DFT results

Within HSE06 hybrid DFT, ZrSnSe4 in P-3m1, trigonal (at the lattice parameters of ZrSnS4) is found to have a computed smallest direct gap of 1.404 eV.
ScInAl2O6 in R3, rhombohedral was studied in MACE-MPA-0 (machine-learned potential), where its lowest optical phonon at the zone centre (negative if imaginary) equals 155.7 cm⁻¹.